m-ZrO2, N_O-N_O, charge -1, spin 1/2, on the O site with 4 Zr at a mean 2.21 Å and the O site with 4 Zr at a mean 2.21 Å, about Ci symmetry, nucleus: O with 4 Zr at 2.15 to 2.30 Å, 2.79 Å from the atom with the most spin, mean of 2 alike by PBEsol on HSE06 geometries (remark: this charge is never the stable one) => isotropic ¹⁷O HFCC -2.45 MHz, anisotropic ¹⁷O hyperfine coupling constant b (A∥ = a + 2b) -2.77 MHz, spin density integrated over the atom's Voronoi cell 0.018 electrons
m-HfO2, W_Hf-H_i, charge -1, spin 1, about C1 symmetry, nucleus: O with 1 W at 2.01 Å and 2 Hf at 2.01 to 2.08 Å, 2.01 Å from the atom with the most spin by r2SCAN on HSE06 geometries (remark: in a test radical the isotropic part was over 25% off the all-electron value) => isotropic ¹⁷O HFCC -5.96 MHz, anisotropic ¹⁷O hyperfine coupling constant b (A∥ = a + 2b) 2.55 MHz
sapphire (Al2O3), Zn_Al-V_O, charge +2, spin 1/2, about C1 symmetry, nucleus: O with 3 Al at 1.85 to 1.99 Å and 1 Zn at 1.90 Å, 3.87 Å from the atom with the most spin, mean of 2 alike by r2SCAN on HSE06 geometries (remark: in a test radical the isotropic part was over 25% off the all-electron value) => isotropic ¹⁷O HFCC -30.4 MHz, anisotropic ¹⁷O hyperfine coupling constant b (A∥ = a + 2b) -28.3 MHz